Q: What does r²SCAN give for CdHgTe2 (P3m1)?
A: The a is 4.640 Å, the lattice constant c is 7.606 Å, the mass density is 6.653 g/cm³ and the avg. NN distance rNN is 2.843 Å.